Mn substituting for Zn in Cd2HgZnTe4 [P-42m] (1 in 4) was studied in hybrid DFT (HSE06) (remark: doubtful: it includes the strain energy of another functional's geometry), where its substitutional energy equals -0.25 eV. Ge_Si in Sc3SiTe2 [C2/m] (1 in 6) was studied in PET-OMAD-S (machine-learned potential), where its substitutional energy equals -0.35 eV. Ba_K in RbK2I3 [Immm] (1 in 10) was studied in PBEsol+D3 (remark: doubtful: it includes the strain energy of another functional's geometry), where its substitutional energy equals 1.00 eV. Br_Te in Cd7S3Se2Te2 [Imm2] (1 in 4) was studied in DFT (r2SCAN), where its substitutional energy equals 0.31 eV. Within hybrid DFT (HSE06), Ti substituting for Sn in IrSn2 [Fm-3m] (1 in 16) (remark: doubtful) is found to have a substitutional energy of -1.25 eV. Within DFT (PBEsol), Cl_Se in MoCu3Se4 [P-43m] (1 in 16) is found to have a substitutional energy of 0.79 eV. Within SevenNet-0 (machine-learned potential), P_O in Ba2OTe [P4/nmm] (1 in 8) is found to have a substitutional energy of 4.80 eV. I_Se in CdZn4S4Se [I-4m2] (1 in 5) was studied in DFT (r2SCAN), where its substitutional energy equals 2.23 eV.